Simulation summary

compound; symmetry; theory; result
HfTiB4; #191; DFT (r2SCAN); "5d orbital population per Hf atom (occupied states) 3.0; band center ε_5d − E_F of occupied Hf states -4.25 eV; 3d orbital population per Ti atom (occupied states) 2.9; band center ε_3d − E_F of occupied Ti states -3.36 eV; 2p orbital population per B atom (occupied states) 2.5; band center ε_2p − E_F of occupied B states -5.32 eV"
Ni4Pt5; #1; DFT (r2SCAN); "3d orbital population per Ni atom (occupied states) 8.7; band center ε_3d − E_F of occupied Ni states -2.23 eV; 5d orbital population per Pt atom (occupied states) 9.0; band center ε_5d − E_F of occupied Pt states -3.69 eV"
RuOI2; #71; r2SCAN+rVV10; "4d orbital population per Ru atom (occupied states) 6.5; band center ε_4d − E_F of occupied Ru states -3.65 eV; 2p orbital population per O atom (occupied states) 4.7; band center ε_2p − E_F of occupied O states -5.11 eV; 5p orbital population per I atom (occupied states) 5.0; band center ε_5p − E_F of occupied I states -3.19 eV"
ZnCoAs2O7; #14; r2SCAN+U; "4p orbital population per As atom (occupied states) 1.2; DOS-weighted average of E − E_VBM over occupied As 4p states -5.67 eV; 2p orbital population per O atom (occupied states) 5.1; DOS-weighted average of E − E_VBM over occupied O 2p states -3.36 eV"
Rb2ZrSeS2; Cmcm; r2SCAN+rVV10; "4p orbital population per Rb atom (occupied states) 6.0; DOS-weighted average of E − E_VBM over occupied Rb 4p states -10.50 eV; 4d orbital population per Zr atom (occupied states) 2.7; 4p orbital population per Se atom (occupied states) 4.9; DOS-weighted average of E − E_VBM over occupied Se 4p states -1.12 eV; 3p orbital population per S atom (occupied states) 4.9"
CaZn10Ga2; #69; DFT (r2SCAN); "3d orbital population per Zn atom (occupied states) 10; band center ε_3d − E_F of occupied Zn states -7.91 eV; 4s orbital population per Ga atom (occupied states) 1.4; band center ε_4s − E_F of occupied Ga states -7.02 eV; 4p orbital population per Ga atom (occupied states) 3.3; band center ε_4p − E_F of occupied Ga states -4.22 eV"
Fe3Pd3Pt2; #65; DFT (r2SCAN); "3d orbital population per Fe atom (occupied states) 6.5; band center ε_3d − E_F of occupied Fe states -3.62 eV; 4d orbital population per Pd atom (occupied states) 9.3; band center ε_4d − E_F of occupied Pd states -3.34 eV; 5d orbital population per Pt atom (occupied states) 9.1; band center ε_5d − E_F of occupied Pt states -3.55 eV"
Li7Nb12O24; P-1; DFT (r2SCAN); "4d orbital population per Nb atom (occupied states) 3.2; band center ε_4d − E_F of occupied Nb states -3.76 eV; 2p orbital population per O atom (occupied states) 4.9; band center ε_2p − E_F of occupied O states -4.92 eV"
K3TaPo4; #217; r2SCAN+rVV10; "3p orbital population per K atom (occupied states) 6.0; DOS-weighted average of E − E_VBM over occupied K 3p states -14.20 eV; 5d orbital population per Ta atom (occupied states) 3.7; DOS-weighted average of E − E_VBM over occupied Ta 5d states -1.91 eV; 6p orbital population per Po atom (occupied states) 4.7; DOS-weighted average of E − E_VBM over occupied Po 6p states -1.59 eV"
Rb2UO2S2; #12; r2SCAN+rVV10; "4p orbital population per Rb atom (occupied states) 6.0; DOS-weighted average of E − E_VBM over occupied Rb 4p states -9.52 eV; 6d orbital population per U atom (occupied states) 2.3; DOS-weighted average of E − E_VBM over occupied U 6d states -3.75 eV; 5f orbital population per U atom (occupied states) 2.7; DOS-weighted average of E − E_VBM over occupied U 5f states -2.03 eV"
La3CoSn3; #12; DFT (r2SCAN); "5d orbital population per La atom (occupied states) 2.2; band center ε_5d − E_F of occupied La states -1.80 eV; 4f orbital population per La atom (occupied states) 0.1; band center ε_4f − E_F of occupied La states -1.45 eV; 3d orbital population per Co atom (occupied states) 7.7; band center ε_3d − E_F of occupied Co states -2.47 eV"
La2Zn5Ge; #63; DFT (r2SCAN); "5d orbital population per La atom (occupied states) 2.7; band center ε_5d − E_F of occupied La states -2.13 eV; 4f orbital population per La atom (occupied states) 0.2; band center ε_4f − E_F of occupied La states -1.38 eV; 3d orbital population per Zn atom (occupied states) 10; band center ε_3d − E_F of occupied Zn states -7.36 eV"